Simulation summary

crystal	space group	functional	result
InGaO2	R-3m	HSE06	magnetic moment 0.00 μB per atom
LuMgCrS4	Imma	r2SCAN+rVV10	magnetic moment 0.00 μB per atom
chalcopyrite silver aluminum ditelluride	-	G0W0@r2SCAN (with r2SCAN's spin-orbit coupling added)	calculated excess of the least direct gap over the band gap by G0W0 with spin-orbit coupling 0.00 eV
Ti2RuAl	P4/mmm	r2SCAN	mean surface energy of the equilibrium shape 1.94 J/m²; share of the equilibrium shape on its main form of face 36.9 %; flatness of the equilibrium shape 1.14; elongation of the equilibrium shape 1; sphericity of the equilibrium shape 0.95; formation energy of a 5 nm particle -0.317 eV per atom